We ran DFT (r2SCAN) on the point defect Ru_Sb in famatinite-type Cu3SbSe4 (1 in 4) and found that its substitution energy is 0.42 eV.
We ran MS0 on the point defect Hg_Al (site 3 of 3) in InGaAl3Sb5 (space group P1) (1 in 9) (remark: doubtful: it includes the strain energy of another functional's geometry) and found that its substitution energy is 0.86 eV.
We ran r2SCAN+SOC on the point defect I_Te (next to 2 Bi, 3 K and 1 Sc) in K2ScBiTe4 (space group P2/m) (1 in 16) (remark: doubtful: it includes the strain energy of another functional's geometry) and found that its substitution energy is -0.07 eV.
We ran DFT (r2SCAN) on the point defect Al_Sn in MoSn2 (space group I4/mcm) (1 in 16) and found that its substitution energy is 0.19 eV.
We ran SevenNet-0 (machine-learned potential) on the point defect Ga_Pt in PtPdCuSn (space group I-4m2) (1 in 8) and found that its substitution energy is 0.61 eV.
We ran SevenNet-l3i5+D3(BJ) (machine-learned potential) on the point defect Si_As (site 4 of 4) in Ga7AlP4As4 (space group P3m1) (1 in 12) and found that its substitution energy is 1.23 eV.
When the point defect In_Cu (site 1 of 2) in kesterite Cu2ZnGeS4 (1 in 8) is calculated with DFT (r2SCAN), the substitution energy is 2.02 eV.
We ran DFT (LDA) on the point defect Hg_Tl (6-fold site) in Nb2Tl5S4Cl9 (space group Immm) (1 in 10) (remark: doubtful: it includes the strain energy of another functional's geometry) and found that its substitution energy is 2.28 eV.
When the point defect Rb_Ba in Ba2Pt6GaGe (space group R-3m) (1 in 6) is calculated with DFT (r2SCAN), the substitution energy is 1.99 eV.
We ran r2SCAN-L on the point defect As_Sb in SrBeSbH (space group P3m1) (1 in 9) (remark: doubtful: it includes the strain energy of another functional's geometry) and found that its substitution energy is -0.33 eV.
We ran GAM on the point defect P_N (site 1 of 5) in TaW3MoN5 (space group P3m1) (1 in 20) (remark: doubtful: it includes the strain energy of another functional's geometry) and found that its substitution energy is -0.39 eV.
When the point defect S_O (site 4 of 4) in MgTi2O4 (space group R3m) (1 in 16) is calculated with DFT (PBEsol), the substitution energy is 3.94 eV.
We ran DFT (r2SCAN) on the point defect Cl_Te (site 5 of 5) in Zn8Se3Te5 (space group P3m1) (1 in 15) (remark: doubtful) and found that its substitution energy is 0.54 eV.
We ran hybrid DFT (HSE06) on the point defect Si_As (next to 1 Al and 3 Ga) in Ga3Al2As3Sb2 (space group Cm) (1 in 9) (remark: doubtful: it includes the strain energy of another functional's geometry) and found that its substitution energy is 1.81 eV.
We ran MACE-MPA-0+D3(BJ) (machine-learned potential) on the point defect Sc_Hf (site 2 of 4) in Hf4S5Se3 (space group P3m1) (1 in 12) and found that its substitution energy is 0.10 eV.
We ran PET-MAD-S 1.6 (machine-learned potential) on the point defect Se_Te (site 1 of 4) in CuGa5Te8 (space group C2) (1 in 24) and found that its substitution energy is -0.33 eV.
We ran DFT (r2SCAN) on the point defect Cu_Pt (site 2 of 2) in D022 VPt3 (1 in 24) and found that its substitution energy is 0.39 eV.
We ran DFT (LDA) on the point defect Cu_Ag (site 2 of 2) in KAgCdSe2 (space group P-1) (1 in 6) (remark: doubtful: it includes the strain energy of another functional's geometry) and found that its substitution energy is -0.10 eV.
We ran SevenNet-l3i5 (machine-learned potential) on the point defect Fe_Mn in Zr2VMnGe2 (space group P-4m2) (1 in 4) and found that its substitution energy is 0.02 eV.
When the point defect Sb_Nb (next to 3 C and 3 N) in Nb2MoCN2 (space group P3m1) (1 in 8) is calculated with r2SCAN+rVV10+SOC, the substitution energy is 5.31 eV.
When Bi substituting for S (site 1 of 3) in WSn3S5Se3 (space group Cm) (1 in 10) is calculated with DFT (r2SCAN), the substitution energy is 0.90 eV.
When the point defect Sr_La in La2IrIn8 (space group Cmmm) (1 in 6) is calculated with hybrid DFT (HSE06) (remark: doubtful: it includes the strain energy of another functional's geometry), the substitution energy is 1.08 eV.
When the point defect Pb_Ge in Mo4AlGeC2 (space group P-6m2) (1 in 4) is calculated with PET-MAD-S 1.6 (machine-learned potential), the substitution energy is 1.35 eV.
When the point defect Ag_Sn in TlSnGaF6 (space group P3) (1 in 6) is calculated with r2SCAN+rVV10 (remark: doubtful: it includes the strain energy of another functional's geometry), the substitution energy is 2.96 eV.
We ran SevenNet-l3i5 (machine-learned potential) on the point defect Cd_Mn in Mn2CoPtNi2Al2 (space group P-4m2) (1 in 8) and found that its substitution energy is 1.40 eV.
We ran PET-OMat-S (machine-learned potential) on the point defect Pb_Si (site 2 of 2) in SiO2 (space group P-1) (1 in 12) and found that its substitution energy is 7.50 eV.
We ran DFT (r2SCAN) on the point defect Pt_Al (next to 2 Co and 6 Ru) in Ru2CoAl3 (space group Fmmm) (1 in 12) (remark: doubtful) and found that its substitution energy is 1.81 eV.
When the point defect Sc_Ge in GeBi2Te4 (space group R-3m) (1 in 4) is calculated with r2SCAN+rVV10, the substitution energy is -2.58 eV.
When As substituting for O in HfGeO4 (space group I41/a) (1 in 16) is calculated with MACE-MPA-0 (machine-learned potential), the substitution energy is 7.70 eV.
We ran r2SCAN+SOC on the point defect In_Zn in La2Rh3ZnP4 (space group P-4m2) (1 in 4) (remark: doubtful) and found that its substitution energy is 0.73 eV.
We ran optB88-vdW on the point defect Al_Sn in MgLaSn (space group P6_3/mmc) (1 in 12) (remark: doubtful: it includes the strain energy of another functional's geometry) and found that its substitution energy is 1.00 eV.
When Zr substituting for Na in Na (space group Im-3m) (1 in 32) is calculated with hybrid DFT (HSE06) (remark: doubtful), the substitution energy is 3.55 eV.